Computed values

elementary step CCC* → C2* + C* over Ru(10-15) in the presence of 14.8 preadsorbed O* per nm², 1.35 nm² cell | harmonic transition-state theory on RPBE//rev-vdW-DF2 (remark: the surface itself rearranges; the layer rearranges into a higher form than its reference, and a lower one may exist; the search may have missed a lower arrangement of the layer; only an estimate, as no saddle converged) | base-10 logarithm of the forward reaction rate constant in s⁻¹ at 200 °C 7.2 | base-10 logarithm of the forward reaction rate constant in s⁻¹ at 300 °C 8.3 | base-10 logarithm of the forward reaction rate constant in s⁻¹ at 400 °C 9.0 | log10 of the reverse rate constant in s⁻¹ at 300 °C, per site at unit coverages 9.4